First-principles data

formula	system	theory	remark	Mo 3d5/2 binding energy (referenced to the Fermi level, calibrated to one measured line) [eV]	Mo 3d5/2 binding energy shift relative to the substrate peak [eV]
p(2×1)-O/Mo(110) (0.5 ML, threefold hollow)	surface Mo atom (bonded to 2 O and 10 Mo, and to F of the adsorbate; 1.1 Å below the adsorbate-free surface's top heavy atom) beside the adsorbed product of the step WF6 → WF5* + F*, coverage 0.89 × 10¹⁴ cm⁻²	RPBE ΔSCF on r2SCAN+rVV10 geometries	its lab check passed, but had no case like this; the product may have lower forms	228.33	0.43